With r²SCAN+rVV10, we obtain for the reaction O-H* + WF6 → O-WF5* + HF at a full inhibitor layer of acetic acid (bound by AcOH + OH* → C2H3O2* + H2O; 3.4 per nm²), less one molecule per cell, on non-crystalline SiO2 with 4.1 surface OH groups per square nanometer (lateral cell area: 1.45 nm²) (remark: one patch of a glass that a learned potential made; the slab has a lower form) a Bader charge of the reacting O atom at the transition state of -1.41 e, a Bader charge of the reacting H atom at the transition state of 0.71 e, a Bader charge of the reacting W atom at the transition state of 3.45 e and a Bader charge of the reacting F atom at the transition state of -0.69 e.
Calculations on the gas-phase dissociative electron attachment e⁻ + Hf(NMe2)3(OiPr) → Hf(NMe2)3 + OiPr⁻ with B2GP-PLYP-D3(BJ)//ωB97X-D3(BJ) (remark: not checked against measurements) yield a thermochemical threshold Eth(0 K) of 3.71 eV.
With transition-state theory with Eckart tunneling on PW6B95-D3(BJ)//ωB97X-D3(BJ), we obtain for the gas-phase reaction Hf(CH3)2Cp2 + C6H5OH → Hf(OC6H5)(CH3)Cp2 + CH4 (second reactant: a molecular model of a phenolic hydroxyl; surface modeled: an oxidised carbon mask, or a resist) (remark: not checked against measurements) a log10 rate constant (cm3 molecule-1 s-1, 100 °C, high-P limit) of -19.6, a log10 rate constant (cm3 molecule-1 s-1, 200 °C, high-P limit) of -19.2, a log10 rate constant (cm3 molecule-1 s-1, 300 °C, high-P limit) of -18.8 and a log10 rate constant (cm3 molecule-1 s-1, 400 °C, high-P limit) of -18.6.
With harmonic transition-state theory on rev-vdW-DF2, we obtain for CH3C(C)CCH3(ads) → CH3C(C)CCH2(ads) + H(ads) on the Ru(0001) surface (remark: this method missed its lab check on barriers) a log10(kf/s⁻¹) at 200 °C of 10.5, a log10(kf/s⁻¹) at 300 °C of 10.9, a log10(kf/s⁻¹) at 400 °C of 11.2 and a log10 of the reverse rate constant in s⁻¹ at 300 °C, per site at unit coverages of 7.4.
Calculations on the reaction Ta(NH2)F5* → TaF5* + NH2* on N-terminated ε-TaN(10-11) with harmonic transition-state theory on r²SCAN+rVV10//rev-vdW-DF2 (remark: the same calculation in rev-vdW-DF2 missed its lab check on barriers; a bond is so stretched that an adsorbate may be little more than its pieces; the barrier may be far too high, as the path may not begin at the reactant's lowest pose) yield a log10(kf/s⁻¹) at 200 °C of 1.5, a log10(kf/s⁻¹) at 300 °C of 3.8 and a log10(kf/s⁻¹) at 400 °C of 5.4.
With r²SCAN+rVV10, we obtain for the reaction SiH2CH3* → SiH(CH3)* + H* (decomposition of an adsorbed fragment; the group's H moves to a surface Si atom that is three or more bonds from its site, and its Si atom bonds to a surface Ge atom that is two bonds from its site) at the two atoms of one dimer (Si-SiH2CH3 and Si-H) on otherwise clean Si0.5Ge0.5(001)-(2×1) strained to the Si lattice constant (−2.0%) (2.36 nm² slab cell) (remark: not checked against measurements; a state with two lone dangling bonds may have a lower, spin-polarized form; one random arrangement of the alloy) a ΔrE of -0.30 eV.
With r2SCAN, we obtain for a B substitutional neighboring interstitial H in diamond (carbon) (ground-state configuration in each charge state) (remark: the pair may not be bound) an ε(0/-) − Ev of 3.54 eV, a pressure coefficient of the (0/-1) transition level relative to the valence band maximum of 14 meV/GPa and a pressure coefficient of the energy separation from the (0/-1) level up to the CBM of -9 meV/GPa.
Calculations on F replacing As in gallium(III) arsenide (uncharged, F shifted off its lattice site, akin to an interstitial next to a vacancy, 1E20 defects per cm³) with HSE06 (partly with r²SCAN force constants) + T-matrix and Boltzmann transport (remark: the same calculation in r2SCAN missed its lab check) yield a reduction in lattice thermal conductivity at 300 K of 55 % and a Δ(1/κ) at 300 K of 27 m K/kW.
Calculations on an O atom (bonded to 2 In and 1 Ga; 3.57 Å from the defect) at an O vacancy (charge 0; the missing O was bonded to 2 In and 1 Ga; nearest metals Ga at 1.7 Å, In at 1.9 Å, In at 2.7 Å, In at 3.5 Å and In at 3.6 Å) in amorphous InGaZnO4 (a-InGaZnO4) with HSE06 on r²SCAN geometries (remark: such values missed their lab check; a learned potential made the glass) yield a ¹⁷O NMR quadrupolar coupling parameter C_Q of 5.66 MHz.
Calculations on the gas-phase dissociative electron attachment e⁻ + GeH2Me → GeH2 + CH3⁻ with CCSD(T)//ωB97X-D3(BJ) (remark: not checked against measurements) yield a thermochemical threshold Eth(0 K) of 2.09 eV.
With r²SCAN+rVV10, we obtain for a surface N atom (bonded to 4 Ga; 2.6 Å below the surface's top heavy atom; one of 6 alike) of GaN(10-10) with one OH on each surface Ga atom and one H on each surface N atom a shortest N-Ga bond distance of 1.93 Å and a longest N–Ga bond of 1.95 Å.
With PBEsol, we obtain for the band of the antisymmetric Hf-O stretch of OH bonded to two Hf (mixed with the skeletal bend at Hf bonded to N and six O; 4 modes per cell) on aminated monoclinic HfO2(001), with 3.8 bridging NH2 and 3.8 bridging OH per nm² (lateral cell size 1.1 nm²) (remark: such values missed their lab check in r2SCAN+rVV10; less sure, as it couples to atoms that were held) an ω_harm (intensity-weighted mean) of 506 1/cm.